Compound & Case & Functional & Remark & Infrared intensity per cell for polarization perpendicular to the surface [km/mol] \\
\hline
Si(100)-2×1 saturated with one NH$_{2}$ and one H per dimer (NH$_{2}$ groups aligned on one side of the row) & band of the bend of SiH bonded to three Si (8 modes per cell), 1.2 nm² per periodic cell & GGA-PBEsol & not checked against measurements & 0.5 \\
amorphous SiO$_{2}$ with 4.1 OH/nm² & band of the Si-O stretch of OH bonded to Si (mixed with the motion of the slab's own bonds; bend of OH bonded to Si; the higher in wavenumber of 2 such; 3 modes per cell) at the reacting site after the step O-H* + O-MoCl4* → (O)2MoCl3* + HCl (earlier: MoCl5 binds at O-H and loses Cl as HCl), 1.5 nm² per periodic cell & GGA-PBEsol & not checked against measurements; one small patch, and a learned potential made the glass; the product may have lower forms & 32 \\